Calculated properties

HfPo in P63/mmc
functional: WC
lowest optical phonon at the zone centre (negative if imaginary): 71.37 cm⁻¹

IrCuO₄ in I4₁md
functional: r²SCAN
lowest optical phonon at the zone centre (negative if imaginary): 131.2 cm⁻¹

Hf₂ZrTiO₈ in P4̄2m, (001) biaxial strain, ε = +0.5%
functional: PBEsol
lowest optical phonon at the zone centre (negative if imaginary): 102.1 cm⁻¹
mean electronic relative permittivity: 5.646
long-wavelength refractive index (mean over directions): 2.376
birefringence (extraordinary less ordinary index): 0.001

BaHgZn₂ in R3m
functional: HSE06
lowest optical phonon at the zone centre (negative if imaginary): 53.15 cm⁻¹

Pb₂TaO₄ in I4/mmm
functional: HSE06
lowest optical phonon at the zone centre (negative if imaginary): -67.24 cm⁻¹

BaScLiTe₃ in P2₁/m
functional: PET-MAD-S 1.6+D3(BJ) (machine-learned potential)
lowest optical phonon at the zone centre (negative if imaginary): 36.15 cm⁻¹

hexagonal close-packed lutetium, uniaxially strained by -0.75% along [112̄0]
functional: PBEsol
lowest optical phonon at the zone centre (negative if imaginary): 71.99 cm⁻¹

ordered Sn₀.₅Si₀.₅P in I4̄2d
functional: PET-OMAD-S (machine-learned potential)
lowest optical phonon at the zone centre (negative if imaginary): 55.38 cm⁻¹

LaSeF in P63/mmc, +2% biaxial strain in the (0001) plane, other dimensions held
functional: PBEsol
lowest optical phonon at the zone centre (negative if imaginary): 73.11 cm⁻¹
mean electronic relative permittivity: 6.464
long-wavelength refractive index (mean over directions): 2.542

MoMn₃ in Cmcm
functional: MACE-MPA-0 (machine-learned potential)
lowest optical phonon at the zone centre (negative if imaginary): 94.46 cm⁻¹

ScTi₃N₄ in P6₃/mmc
functional: MACE-MPA-0 (machine-learned potential)
lowest optical phonon at the zone centre (negative if imaginary): 78.72 cm⁻¹

Pb₃SeTe₂ in P3̄m1
functional: optPBE-vdW
lowest optical phonon at the zone centre (negative if imaginary): 24.23 cm⁻¹

C₂Cl₁₆Si₆ in P1̄, 4.5 GPa
functional: HSE06+D3(BJ)
lowest optical phonon at the zone centre (negative if imaginary): 40.95 cm⁻¹

C₆H₆IP in P2₁/m
functional: PET-MAD-S 1.6+D3(BJ) (machine-learned potential)
lowest optical phonon at the zone centre (negative if imaginary): 21.98 cm⁻¹

Ta2MoO8 in Cmm2
functional: PET-MAD-S 1.6 (machine-learned potential)
lowest optical phonon at the zone centre (negative if imaginary): -338.3 cm⁻¹

In5Al2N3As4 in R3m
functional: PET-OMAD-S (machine-learned potential)
lowest optical phonon at the zone centre (negative if imaginary): 25.50 cm⁻¹

Si₃CoPt₄ in C2/m
functional: PET-OMat-S (machine-learned potential)
lowest optical phonon at the zone centre (negative if imaginary): 70.75 cm⁻¹

MgGeIn₂Ga₂O₈ in Cm
functional: SevenNet-0 (machine-learned potential)
remark: doubtful: it relaxed to a cell whose proportions differ from the given one's by over 8%
lowest optical phonon at the zone centre (negative if imaginary): 68.63 cm⁻¹

Mo3PtB4 in Pmmm
functional: PET-OMat-S (machine-learned potential)
lowest optical phonon at the zone centre (negative if imaginary): 88.61 cm⁻¹

Ba₃Mn₂O₅ in Immm
functional: CHGNet 0.3.0 (machine-learned potential)
remark: doubtful: it relaxed to a cell whose proportions differ from the given one's by over 8%
lowest optical phonon at the zone centre (negative if imaginary): -68.63 cm⁻¹

AuAg₄Zn₄ in I4/mmm
functional: MACE-MPA-0 (machine-learned potential)
remark: doubtful: it relaxed to a cell whose proportions differ from the given one's by over 8%
lowest optical phonon at the zone centre (negative if imaginary): 30.73 cm⁻¹

Bi3RuTi2O9 in C2/m
functional: PET-OMat-S (machine-learned potential)
lowest optical phonon at the zone centre (negative if imaginary): -217.8 cm⁻¹

Mn₃Fe₂Ni₂ in Imm2
functional: MACE-MPA-0 (machine-learned potential)
lowest optical phonon at the zone centre (negative if imaginary): 77.11 cm⁻¹

BaCa3Se4 in Cmmm
functional: MACE-MPA-0 (machine-learned potential)
lowest optical phonon at the zone centre (negative if imaginary): 65.14 cm⁻¹

Sc2CoGa in P4/mmm
functional: r²SCAN
lowest optical phonon at the zone centre (negative if imaginary): 128.7 cm⁻¹

NiTeMoO₆ in P2₁2₁2
functional: rVV10
remark: not the ground state
lowest optical phonon at the zone centre (negative if imaginary): 59.26 cm⁻¹

Mn₂NiPd in P4/nmm
functional: PBEsol
remark: not the ground state
lowest optical phonon at the zone centre (negative if imaginary): 71.38 cm⁻¹

Li₅PS in P4/mmm
functional: MACE-MPA-0 (machine-learned potential)
lowest optical phonon at the zone centre (negative if imaginary): 132.8 cm⁻¹

Sr2AgMg in P21/m
functional: PBEsol
lowest optical phonon at the zone centre (negative if imaginary): 42.44 cm⁻¹

YSc2GaN4 in Cm
functional: PBEsol
lowest optical phonon at the zone centre (negative if imaginary): 111.1 cm⁻¹
mean electronic relative permittivity: 9.944
long-wavelength refractive index (mean over directions): 3.153

CBrN in P4/nmm, 0.5 GPa
functional: LDA
lowest optical phonon at the zone centre (negative if imaginary): 71.10 cm⁻¹

Ba2TiMoO6 in Fm-3m
functional: MACE-MPA-0 (machine-learned potential)
lowest optical phonon at the zone centre (negative if imaginary): -91.57 cm⁻¹